compound & symmetry & case & method & remark & result \\
\hline
zinc-blende ZnS(110) with one H2S per top-layer Zn, one third dissociated to SH + H & - & O atom (in HO2; bonded to O, and to S of the surface) of reacted O3 (split into HO2 (with H from the slab, on S) and HOS (with SH from the slab, on Zn)), adsorbed at an areal density of 0.82/nm² & r²SCAN ΔSCF on r²SCAN+rVV10 geometries & its lab check passed, but had no case like this; the surface is metastable, as it has a lower form; other products may be lower; less sure, as electrons probably drifted into a level that the hole pulls down & O 1s binding energy (referenced to the vacuum level of the adsorbate-free surface, calibrated to one measured line) 539.44 eV \\
HfSiO4 (hafnium(IV) silicate) & I41/amd, #141 & defect pair of a Hf monovacancy and Si-site P (VHf–PSi), q = -3 & r2SCAN meta-GGA & such values missed their lab check & O 1s binding-energy shift from the defect-free crystal in the initial-state approximation (average of 2 atoms 4.5 Å from the defect center) -0.59 eV \\
rutile titanium(IV) oxide & - & Ti-site Cr (CrTi), μ_tot(q = 0) = 2 μB, μ_tot(q = -1) = 3 μB & r2SCAN meta-GGA & depends on the cell's size; the host also self-traps holes; such barriers missed their lab check, and real ones can be far lower & classical barrier to hole trapping by the defect in charge state -1, from configuration-coordinate curves 0.00 eV; Marcus barrier for hole capture in charge state -1 0.00 eV \\
Sc in place of one Ru atom 0.8 Å below the stepped Ru(10-15) surface & - & - & rev-vdW-DF2 & this method missed its lab check on pure metals & E_sub (Sc replacing Ru, solid Sc and Ru as references) -1.90 eV; segregation energy E_seg with respect to the same type of site at a depth of 3.9 Å (negative if this site is favoured) -1.35 eV \\